Calculated properties

| Compound | Symmetry | System | Functional | Formation energy from the elements [eV per atom] | observed |
|---|---|---|---|---|---|
| orthorhombic Ca3Zn4Si2 | Imm2, #44 | - | r²SCAN | -0.39 | - |
| orthorhombic TiWRu8 | Amm2, #38 | non-spin-polarized | r²SCAN | -0.08 | - |
| tetragonal Ba2MnNbO6 | I4/mmm, #139 | - | PBE | -2.62 | - |
| tetragonal CsHBr2 | I4/mcm, #140 | - | r²SCAN+rVV10 | -1.19 | - |
| PbTaF7 | P21/m | - | r²SCAN | -3.25 | - |
| rhombohedral Tm2Pd3PtSn2 | R3m, #160 | - | PBE | -0.90 | - |
| LiScTl | P-6m2 | - | r²SCAN | -0.32 | - |
| ZnBeGe2N4 | Pm | - | r²SCANh | -0.50 | - |
| monoclinic Sr4Lu6O13 | P2_1/m, #11 | - | r²SCANh | -3.54 | - |
| cubic V6WRe | Pm-3, #200 | - | r²SCAN | -0.07 | - |
| SrMgTl | Imm2 | - | r²SCAN | -0.34 | - |
| AcAlO3 | Pm-3m | - | r²SCAN | -3.60 | - |
| monoclinic Pb7Br3Cl11 | Pm, #6 | - | r²SCAN+rVV10 | -1.35 | - |
| orthorhombic LiCaVO4 | I2_12_12_1, #24 | - | r²SCAN | -2.85 | - |
| PdCu2 | I4/mmm | - | r²SCAN | -0.10 | - |
| orthorhombic V2O5 | Fdd2, #43 | - | r²SCAN+U | -2.24 | V2O5 (Pmmn): formation enthalpy = -373 kcal/mol (298 K) |
| CePtSn | Pnma | - | r²SCAN | -1.12 | - |
| rhombohedral CoFe2V3O8 | R-3m, #166 | - | r²SCAN | -2.12 | - |
| Ba2GeS4 | Pnma | - | r²SCAN+rVV10 | -1.72 | - |
| SrF2 | Pnma | - | r²SCAN | -4.21 | SrF2 (Fm-3m): formation enthalpy = -1215 kJ/mol (298 K) |
| cubic RaLu2O4 | Fd-3m, #227 | - | r²SCAN+rVV10 | -3.50 | - |
| tetragonal Sc2As | P4/nmm, #129 | - | PBE | -0.98 | - |
| monoclinic NdMnWO6 | P2_1, #4 | - | r²SCAN+U | -2.64 | - |
| monoclinic FrCuNpTe3 | P2_1/m, #11 | - | r²SCAN+rVV10 | -0.95 | - |